Simulation summary

Within r²SCAN, B18Hf2MnTi6 [R-3m] is found to have a bulk modulus of 246 GPa. AlCoPt2 [P4/mmm] was studied in r²SCAN, where its bulk modulus equals 213 GPa.